Calculated properties

bare NiSi(010), in the setting Pnma, whose b is the shortest axis, Cl atom (bonded to Al, and to Ni of the surface) of intact adsorbed AlCl3, coverage 0.89 per nm² by r2SCAN ΔSCF on r2SCAN+rVV10 geometries (remark: its lab check passed, but had no case like this; the thin slab distorts; the surface is metastable, as it has a lower form) => Cl 2p3/2 binding energy (referenced to the Fermi level, calibrated to one measured line) 198.99 eV
Si-doped monoclinic ZrO₂ (P21/c) with 12.5% of the cations substituted and the dopants clustered on neighboring sites, fully relaxed Zr₂₈Si₄O₆₄ supercell by DFT-r2SCAN (remark: the monoclinic phase is strongly distorted) => mean static k value at fixed strain 19.7, smallest principal static relative permittivity, strain-clamped 16.8, intermediate principal low-frequency dielectric constant at constant strain, ionic plus electronic 18.9, largest principal static ε_r at constant strain 23.4
rutile TaO₂, structure optimized with r2SCAN by HSE06 + Boltzmann transport with a constant mean free path (remark: the same calculation in r2SCAN missed its lab check; the lattice has imaginary phonons at 295 K in one or more functionals; so anisotropic that a polycrystal's value can lie far from the mean) => ordinary Hall coefficient R_0 at 295 K in a weak field parallel to a (negative for electron-like carriers) -2.90 ×10⁻¹⁰ m³/C, ordinary Hall resistivity per unit field ρ_H/B at 295 K for weak B along c (negative for electron-like conduction) -14.0 ×10⁻¹⁰ m³/C, ordinary R_H at 295 K (low-field limit, directional average, negative if electron-like) -6.61 ×10⁻¹⁰ m³/C
Ru (P6₃/mmc, no. 194), self-supporting film (orientation (0001), thickness 1.07 nm), 5 atomic layers thick, top surface covered by an ordered chlorine overlayer at 7.9 atoms nm⁻², T = 300 K, current ∥ [112̄0] by PBEsol on rescaled r2SCAN geometries (remark: not checked against measurements; the adsorbed atoms are so close that they probably repel and overlap) => ballistic-limit G/W (chemical potential shift Δμ = -0.2 eV) 17.3 G₀/nm, ballistic-limit G/W (chemical potential shift Δμ = -0.1 eV) 18.2 G₀/nm, ballistic-limit G/W (chemical potential shift Δμ = +0.1 eV) 19.1 G₀/nm, ballistic-limit G/W (chemical potential shift Δμ = +0.2 eV) 19.6 G₀/nm
SiO₂(101) (α-cristobalite, OCH₃ coverage 4.9 nm⁻²), reaction aniline → NHPh* + H* (by N-H scission, opening one of the surface's Si-O bonds), surface cell area 1.63 nm² by optB88-vdW//r2SCAN+rVV10 (remark: r2SCAN+rVV10 missed its lab check on barriers) => activation barrier from the adsorbed state 2.14 eV, apparent activation energy relative to the separated reactants 1.41 eV
low-density a-InGaZnO₄ (ρ = 4.75 g/cm³), O atom (bonded to 2 In and 1 Ga; 3.31 Å from the defect) at interstitial H (charge +1; as a hydroxyl; nearest metals Zn at 2.6 Å, Zn at 2.6 Å and In at 3.1 Å) by DFT-r2SCAN (remark: not checked against measurements; a learned potential made the glass; without the cell's charged background, about 0.2 eV higher per unit of positive charge; with the core hole its sign may differ) => O 1s BE shift (initial state only) vs. mean O BE of the defect-free film 0.25 eV, initial-state O 1s core-level binding energy shift relative to the same atom in the defect-free structure 0.15 eV
Zn/Mo co-substituted wurtzite GaN with cation-site fractions of 6.25% Zn and 2.08% Mo, zero pressure, one Ga₄₄Zn₃MoN₄₈ SQS by r2SCAN+rVV10 => mean basal-plane Born effective charge of Ga (⊥ c) 2.67 e, mean c-axis Born effective charge of Ga 2.80 e, mean basal-plane Born effective charge of Zn (⊥ c) 1.91 e, mean c-axis Born effective charge of Zn 2.03 e, mean basal-plane Born effective charge of Mo (⊥ c) 3.43 e, mean c-axis Born effective charge of Mo 4.59 e
gas-phase dissociative ionization e⁻ + TiCpH2 → TiCpH + H⁺ + 2 e⁻ by ωB97M-V//ωB97X-D3(BJ) (remark: not checked against measurements) => minimum energy thermochemically required for the reaction at 0 K 15.87 eV
AlRu (Pm3̄m, no. 221), step (edge ∥ [010]) on the (100) surface (Al termination), single-height step on vicinal (501) with 14.9 Å wide terraces, no reconstruction, PBEsol lowest-energy edge at midpoint chemical potentials, minimum coordination number 6 at Al, 0.5 extra Al atoms per repeat unit with respect to the bulk and terraces by r2SCAN+rVV10 on rescaled PBEsol geometries (remark: this method missed its lab check) => step energy per repeat unit at the midpoint of the pure-element chemical potential limits 1038 meV, step energy per unit length at chemical potentials midway between the pure-element limits 348.2 meV/Å, ledge energy per edge period in equilibrium with a pure ruthenium reservoir 1388 meV, ledge energy per edge period in equilibrium with a pure aluminum reservoir 688 meV
Si(100)-(2×1), with one Cl on each dimer atom, surface Si atom (bonded to Cl and 2 Si, and to F of the adsorbate; 2.0 Å below the adsorbate-free surface's top heavy atom; one of 2 alike) beside reacted XeF2 (split into Xe (with no bond to the surface) and 2 × F (on Si)), coverage 0.85 per nm² by PBEsol ΔSCF on r2SCAN+rVV10 geometries (remark: its lab check passed, but had no case like this; other products may be lower) => Si 2p3/2 binding energy (referenced to the vacuum level of the adsorbate-free surface, calibrated to one measured line) 106.81 eV, E_B(Si 2p3/2) − E_B(substrate Si 2p3/2) 1.80 eV
the gas-phase protolysis SiHCl3 + N2H4 → SiHCl2NHNH2 + HCl by ωB97X-D3(BJ) => molar reaction entropy Δ_rS at T = 298 K and p = 1 bar -4.8 J/(mol K), vibrational zero-point term in Δ_rH -11.5 kJ mol⁻¹
monolayer of WS₂ atop a polar Ga₂S₃ monolayer isostructural with α-In₂Se₃, 2×2 top layer, 30° interlayer rotation, √3×√3 polar bottom layer strained to fit, its intrinsic dipole pointing away from WS₂ above its sixfold side by HSE06 on r2SCAN+rVV10 geometries (remark: not checked against measurements) => valence band maximum relative to the vacuum above (at K in the supercell's folded zone) -6.127 eV, layer 1 character of the valence-band maximum (bottom layer = 1) 0.00 %, layer 2 character of the valence-band maximum (bottom layer = 1) 100 %, energy of the conduction band bottom at the supercell zone center relative to the top-side vacuum -5.001 eV, proportion of the conduction-band-edge state localised in layer 1 from the bottom 98 %, proportion of the conduction-band-edge state localised in layer 2 from the bottom 2 %
clean (111) facet of bixbyite-structured In₂O₃, surface In atom (bonded to 5 O, and to O of the adsorbate; 0.9 Å below the adsorbate-free surface's top heavy atom; one of 2 alike) beside reacted acetylacetone (enol) (split into C5H7O2 (on In) and H (on O)), surface concentration Γ = 0.56 nm⁻² by PBEsol ΔSCF on r2SCAN+rVV10 geometries (remark: other products may be lower) => E_B(In 3d5/2) − E_B(substrate In 3d5/2) 0.14 eV
zinc-blende InP, Pᵢ, charge +2, spin 1/2, about C3v symmetry, nucleus: P with 4 In at 2.56 to 2.57 Å, 3.19 Å from the atom with the most spin by r2SCAN on HSE06 geometries (remark: this charge is never the stable one) => Voronoi spin population of the atom 0.012 electrons
the Σ39 (752)[-111] symmetric tilt grain boundary in CsCl-type IrAl by DFT-r2SCAN (remark: not checked against measurements) => ideal work of separation 3.17 J m⁻²
zinc-blende SiC, Br_C by G₀W₀@r2SCAN + r2SCAN relaxation energies (remark: not converged with the cell's size; not checked against measurements) => E(2+/+) - E_VBM 1.81 eV